Simulation summary

CaYTi2O6 in #4 was studied in r²SCAN+U, where its net magnetization equals 0.10 μB/atom.
Within r²SCAN, Mn5As4 in #193 is found to have a net magnetization of 0.42 μB/atom.
ZrFe4As2 in P42/mnm was studied in GGA-PBEsol, where its net magnetization equals 0.81 μB/atom.
Within GGA-PBE, RhPd3Pt4 in #139 is found to have a net magnetization of 0.00 μB/atom.
tetragonal LiYO2 was studied in r²SCAN, where its net magnetization equals 0.00 μB/atom.
Within r²SCAN+U, Rb3NiPd2F9 in #164 is found to have a net magnetization of 0.00 μB/atom.
Within r²SCAN+rVV10, YPaSe4 in P2/c is found to have a net magnetization of 0.00 μB/atom.
Within r²SCAN+U, Li2MnO2F in C2/m is found to have a net magnetization of 0.00 μB/atom.
Within r²SCAN, TaV2B4S in #187 is found to have a net magnetization of 0.00 μB/atom.
HgSi2O5 in #35 was studied in r²SCANh, where its net magnetization equals 0.00 μB/atom.
Within r²SCAN+rVV10, NaU3O8 in #189 is found to have a net magnetization of 0.00 μB/atom.
LiLaRh4B4 in #22 was studied in r²SCAN, where its net magnetization equals 0.00 μB/atom.
Within r²SCAN+U, CaVO3 in #14 is found to have a net magnetization of 0.20 μB/atom.
Li2(HF2)F in R-3m was studied in GGA-PBE, where its net magnetization equals 0.00 μB/atom.
Ag4MoO5 in #82 was studied in r²SCAN, where its net magnetization equals 0.00 μB/atom.
Within GGA-PBE, Nb3Au in Pm-3n is found to have a net magnetization of 0.00 μB/atom.